DFT results

[PBEsol+D3] AlCu2BSe4 (space group I-4, #82): heat of formation = -0.36 eV/atom
[vdW-DF2] AgMg3Nb6 (space group Amm2, #38) (remark: doubtful: it includes the strain energy of another functional's geometry): heat of formation = 0.14 eV/atom
[DFT (r2SCAN)] Pt4SrSb6 (space group C2/c, #15): heat of formation = -0.70 eV/atom
[MS-B86bl] Cr3Nb3Ge2 (space group R32, #155): heat of formation = -0.14 eV/atom
[DFT (r2SCAN)] Cu4Co3Nb3 (space group P3m1, #156) (remark: doubtful: it includes the strain energy of another functional's geometry): heat of formation = 0.27 eV/atom
[BEEF-vdW] BePb3S4 (space group R-3m) (remark: doubtful: it includes the strain energy of another functional's geometry): heat of formation = -0.44 eV/atom
[mBEEF] GaPt2Li2 (space group Immm, #71) (remark: doubtful: it includes the strain energy of another functional's geometry): heat of formation = -0.70 eV/atom
[DFT (r2SCAN)] InGaV2O8 (space group P-1): heat of formation = -2.29 eV/atom